Simulation summary

Compound, Functional, DOS within ~0.4 eV of EF [states/eV per atom]
1T-TiSe₂, LDA, 0.377